Calculated properties

Crystal  Case  Functional  Shortest Pd–O separation, defect charge -2 [Å]  Pd displacement from the ideal lattice site, charge state -2 [Å]  Shortest Pd–O separation, defect charge -3 [Å]  Pd displacement from the ideal lattice site, charge state -3 [Å]
bixbyite Sc₂O₃  Pd(Sc), site 8a, first coordination shell 6 × O, average site–O distance 2.12 Å  HSE06  2.29  0.00  2.10  1.09